First-principles data

| compound | symmetry | system | theory | remark | formation energy with Fermi level in mid gap [eV] |
|---|---|---|---|---|---|
| Y4Si2O7S3 | I41/amd | V_S center, site 4a at 0 0.75 0.12, in the growth that favours it most | r²SCAN with HSE06 band edges | further charges may be stable | 0.16 |